Crystal & Space group & Case & Method & Barrier to long-range migration in three dimensions [eV] \\
\hline
gallium(III) phosphide (GaP) & F$\bar{4}$3m, no. 216 & Zn$_{i}$ migration, zinc-blende, doubly positive & r2SCAN & 0.63 \\